First-principles data

trigonal MgGe2N2 (P-3m1, no. 164) was studied in r2SCAN+rVV10, where its shear modulus equals 45.2 GPa and its Young's modulus equals 107 GPa.